Computed values

| formula | space group | system | functional | remark | result |
|---|---|---|---|---|---|
| Au4Al3 | I4/mmm, no. 139 | (110)-oriented surface, film thickness 12.2 Å | EAM (force field) | - | surface formation energy 0.91 J/m² |
| SrNi4In2 | I4/mcm, no. 140 | (101)-oriented surface, film thickness 11.0 Å | r2SCAN meta-GGA | - | surface formation energy 1.17 J/m² |
| As5Te7I | P1, no. 1 | Vac(As)⁰ center (site 4 of 5), 26-atom supercell, referenced to the pure elements | HSE06+D3(BJ) | doubtful: it includes the strain energy of another functional's geometry | defect formation enthalpy ΔH_f 2.45 eV |
| Y2Ir3PdGa4 | C222 | Ru substituting for Ir (4-fold site), 1 in 9 | MACE-MPA-0 (machine-learned potential) | - | substitutional energy 0.66 eV |
| BeHg6Te7 | R3 | neutral Te vacancy (site 2 of 3), 28-atom cell, from the pure elements | HSE06 hybrid DFT | doubtful: it includes the strain energy of another functional's geometry | defect formation enthalpy ΔH_f 2.22 eV |
| Mg2PdAu8 | C2/m | (001) surface, 12.4 Å film | r²SCAN+rVV10 | - | density of states within about 0.2 eV of the Fermi energy 0.283 states/eV per atom |
| MgNi4O8 | R-3m, no. 166 | - | DFT (PBEsol) | doubtful: the moment doesn't fit the electron count, so bands are partly filled on this k-mesh | maximum local spin moment 1.434 μB |
| Tl2Cu2HfSe4 | C2/m, no. 12 | (010)-oriented surface, film thickness 3.8 Å | HSE06 hybrid DFT | - | calculated bandgap 2.06 eV |
| C15 PuAl2 | - | Vac(Al)⁰ center, supercell of 24 atoms | PBEsol+SOC | doubtful | net spin magnetic moment per cell 0.015 μB; maximum local spin moment 4.331 μB; largest magnitude of the atomic orbital moment μ_L 2.285 μB |
| VAu3 | P4/nmm, no. 129 | - | r2SCAN meta-GGA | - | lattice parameter a 3.124 angstrom; c 13.57 angstrom; density ρ 16.09 g/cc; nearest-neighbor distance averaged over all atoms 2.743 angstrom; minimum distance between any two atoms 2.517 angstrom |
| ordered Hf0.2Ti0.8C | R-3m, no. 166 | - | r²SCAN+SOC | - | density of states within about 0.4 eV of the Fermi energy 0.139 states/eV per atom |
| CsSr2Nb3O10 | P4/mmm, no. 123 | Vac(O)⁰ center (5-fold site), supercell of 32 atoms | HSE06 hybrid DFT | - | calculated energy gap between occupied and unoccupied states 0.000 eV |
| SrRuNiSi2 | I-4m2 | (100) surface, 6.0 Å film | r2SCAN meta-GGA | - | nearest-neighbor distance averaged over all atoms 2.461 angstrom; slab thickness between the outermost nuclei 4.649 angstrom; minimum distance between any two atoms 2.199 angstrom |
| VGaO3 | Cmcm, no. 63 | (010)-oriented surface, film thickness 12.1 Å | LDA+U | not the ground state | ionization potential (IP) 5.22 eV |
| ordered Hf0.75Zr0.25S2 | Cm, no. 8 | - | rev-vdW-DF2 | - | energy of mixing ΔE_mix (reference states: ZrS2 and HfS2, both in space group P63mc) 0.579 meV atom⁻¹ |
| In5Ga3As3Sb5 | Cm, no. 8 | Vac(In)⁰ center (site 4 of 5), 32-atom supercell, referenced to the pure elements | vdW-DF-cx | doubtful: it includes the strain energy of another functional's geometry | defect formation enthalpy ΔH_f 1.61 eV |